Formula  Space group  Method  Remark  Result
VFe2Ni9  Immm  DFT-r2SCAN  doubtful  magnetic moment 0.81 Bohr magnetons per atom
GaAl4P2As3  Imm2  DFT-r2SCAN  -  cell volume per atom 21.9 A^3/atom
K3OBr  P4/mbm  DFT-r2SCAN  -  cell volume per atom 28.0 A^3/atom
Y2ScGaN4  Pmmm  vdW-DF3-opt2  -  cell volume per atom 12.8 A^3/atom
InGa3PSb3  P3m1  DFT-r2SCAN  -  cell volume per atom 28.1 A^3/atom
MgZrIrCo  F-43m  AM05  -  density of states within about 0.2 eV of the Fermi energy 0.356 states/eV per atom; average Fermi velocity 3.330 10⁵ m/s
BaCaZn2Sn2  P-3m1  PET-OMat-S (machine-learned potential)  -  lowest q = 0 optical phonon frequency ν_opt (minus sign if imaginary) 42.87 cm-1
KZnAs  P63/mmc  vdW-DF-cx  -  calculated band gap E_g 0.49 eV